{"formula": "α-Ga4GeO8", "sg": "C2/m", "case": "at 600 K", "xc": "r²SCAN", "Λ_median of heat-carrying phonons [nm]": 22, "thermal-conductivity-weighted median phonon group velocity [km/s]": 3.6, "median lifetime of the phonons responsible for heat conduction [ps]": 5.7}